a single Ag adatom on Cu(111) under 3% of biaxial tension by r2SCAN+rVV10 -> distance to the nearest Cu atom (at its lowest site) 2.53 Å, height above the clean surface's outermost atom (at its lowest site) 2.01 Å, Bader charge (at its lowest site) -0.01 e, magnitude of its Hirshfeld spin moment (at its lowest site) 0.00 μB, energy in the hcp hollow less that in the fcc hollow 0.011 eV